Computed values

Compound, Space group, Theory, Remark, Result
Pd-Co compound PdCo3, #65, MACE-MPA-0 (machine-learned potential), -, incompressibility 185 GPa
hafnium titanium vanadium nitride (Hf2Ti2VN5), #12, PBE, doubtful: it includes the strain energy of another functional's geometry, ΔEf -1.80 eV per atom